At the GGA-PBEsol level, the point defect Vac_{Pt}⁰ in Pd4PtSe8 (R-3m, #166) (52-atom cell, from the pure elements) (remark: doubtful) shows a defect formation energy of -0.02 eV.
At the GGA-PBEsol level, the point defect Mg_{Zn}⁰ in MgSr5Zn2 (Fmmm, #69) (32-atom cell, from the pure elements) shows a defect formation energy of 0.39 eV.
According to LDA, the point defect Vac_{Zr}⁰ (3-fold site) in C2CuNZr4 (R-3m, #166) (32-atom cell, from the pure elements) (remark: doubtful: it includes the strain energy of another functional's geometry) has a defect formation energy of 4.86 eV.
At the r²SCAN level, the point defect Vac_{Mg}⁰ in IrLi2MgO4 (P2/m, #10) (32-atom cell, from the pure elements) shows a defect formation energy of 5.44 eV.
At the SOGGA level, a neutral In-on-La antisite in La2IrIn8 (P4/mmm) (33-atom cell, from the pure elements) (remark: doubtful: it includes the strain energy of another functional's geometry) shows a defect formation energy of 3.01 eV.
According to r²SCAN, the point defect Vac_{Si}⁰ (site 4 of 8) in C3GeSi4 (Pm, #6) (32-atom cell, from the pure elements) has a defect formation energy of 0.92 eV.
According to HSE06, the point defect Hg_{Zn}⁰ (site 2 of 3) in Hg3SeTe5Zn3 (Pm, #6) (24-atom cell, from the pure elements) (remark: doubtful: it includes the strain energy of another functional's geometry) has a defect formation energy of 0.83 eV.
At the r²SCAN level, the point defect Vac_{Fe}⁰ in barium iron tantalate (Ba2FeTaO6) (Fm-3m, #225) (40-atom cell, from the pure elements) (remark: not the ground state) shows a defect formation energy of 8.33 eV.
According to r²SCAN, a neutral In-on-Rh antisite in YRhInGa4 (P4/mmm) (28-atom cell, from the pure elements) has a defect formation energy of 3.57 eV.
At the PET-OMat-S (machine-learned potential) level, a neutral N interstitial in Ti2NbCo2Al3 (Pmm2) (32-atom cell, from the pure elements) shows a defect formation energy of -2.06 eV.
According to HSE06, the point defect Vac_{O}⁰ (5-fold site) in Ca2IrO4 (Cmmm, #65) (28-atom cell, from the pure elements) (remark: doubtful: it includes the strain energy of another functional's geometry) has a defect formation energy of 4.36 eV.
According to BEEF-vdW, a neutral Nb-on-Ni antisite in Nb3Ni (Pm-3n) (32-atom cell, Ni-rich) (remark: doubtful: it includes the strain energy of another functional's geometry) has a defect formation energy of 0.93 eV.
At the r²SCAN level, the point defect Vac_{S}⁰ (site 2 of 2) in KLi2NaS2 (P4mm, #99) (24-atom cell, from the pure elements) shows a defect formation energy of 5.16 eV.
According to r2SCAN+SOC, the point defect La_{Au}⁰ in AuIn5La (P4/mmm, #123) (28-atom cell, from the pure elements) (remark: doubtful: it includes the strain energy of another functional's geometry) has a defect formation energy of 2.70 eV.
At the MACE-MPA-0 (machine-learned potential) level, a neutral Pd vacancy in Ca3Pd2Ag7 (C2/m) (36-atom cell, from the pure elements) shows a defect formation energy of 0.92 eV.
According to r2SCAN+rVV10, a neutral O vacancy (site 4 of 6) in ScZn3InO6 (R3m) (33-atom cell, from the pure elements) has a defect formation energy of 6.34 eV.
According to vdW-DF-C09, a neutral Mg vacancy (site 1 of 3) in Mg5Ni3O8 (R-3m) (32-atom cell, from the pure elements) (remark: doubtful: it includes the strain energy of another functional's geometry) has a defect formation energy of 6.21 eV.
According to MACE-MPA-0 (machine-learned potential), the point defect Ga_{Zr}⁰ in AlGaPt2Zr2 (P-6m2, #187) (36-atom cell, from the pure elements) has a defect formation energy of 1.43 eV.
At the HSE06 level, a neutral Ti-on-Hf antisite in a sheet of HfTiSnS6 (36-atom cell, from the pure elements) (remark: doubtful: it includes the strain energy of another functional's geometry) shows a defect formation energy of 0.97 eV.
At the GGA-PBEsol level, the point defect Vac_{Al}⁰ (4-fold site) in Al3MgSr (I-4m2, #119) (45-atom cell, from the pure elements) shows a defect formation energy of 2.04 eV.
According to PET-OMat-S (machine-learned potential), the point defect Vac_{Y}⁰ (site 2 of 2) in Al3In3N8Y2 (P-4, #81) (32-atom cell, from the pure elements) has a defect formation energy of 8.37 eV.
According to r²SCAN, the point defect Vac_{K}⁰ in Br2ClIn2K (I4/mmm, #139) (30-atom cell, from the pure elements) has a defect formation energy of 3.24 eV.
According to GGA-PBEsol, the point defect As_{Pd}⁰ (12-fold site) in As2CaLaPd5 (P4/mmm, #123) (36-atom cell, from the pure elements) has a defect formation energy of 1.00 eV.
At the r2SCAN+rVV10 level, the point defect Ta_{Nb}⁰ in C5NbSi3Ta (P3m1, #156) (40-atom cell, from the pure elements) shows a defect formation energy of -0.15 eV.
At the GGA-PBEsol level, a neutral Pd vacancy (10-fold site) in Pd7InBi2Te2 (I4/mmm) (24-atom cell, from the pure elements) shows a defect formation energy of 1.16 eV.
According to r²SCAN, the point defect Vac_{Ni}⁰ in NiSi2YZn (I-4m2, #119) (25-atom cell, from the pure elements) has a defect formation energy of 1.80 eV.
At the HSE06+D3(BJ) level, the point defect Vac_{S}⁰ (site 7 of 8) in Hf2S8SnTa (P3m1, #156) (48-atom cell, from the pure elements) (remark: doubtful: it includes the strain energy of another functional's geometry) shows a defect formation energy of 4.82 eV.
At the r2SCAN+rVV10 level, the point defect Ge_{i}⁰ in Ge2Sc2Te5 (R3m, #160) (36-atom cell, from the pure elements) shows a defect formation energy of 1.31 eV.
According to r2SCAN+D3(BJ)-ATM, the point defect Si_{Ti}⁰ (site 1 of 2) in Si3Ti2V (Amm2, #38) (36-atom cell, from the pure elements) has a defect formation energy of 0.92 eV.
At the r2SCAN+SOC level, a neutral Al vacancy (site 2 of 2) in TaPt12Al3 (P4/mmm) (32-atom cell, from the pure elements) (remark: doubtful: it includes the strain energy of another functional's geometry) shows a defect formation energy of 3.40 eV.
According to HSE06, the point defect Vac_{H}⁰ in elpasolite AlH6K2Li (40-atom cell, from the pure elements) (remark: doubtful: it includes the strain energy of another functional's geometry) has a defect formation energy of 1.43 eV.
According to rev-vdW-DF2, the point defect Hf_{Zr}⁰ in Ge2HfZr (R-3m, #166) (28-atom cell, from the pure elements) (remark: doubtful: it includes the strain energy of another functional's geometry) has a defect formation energy of 0.32 eV.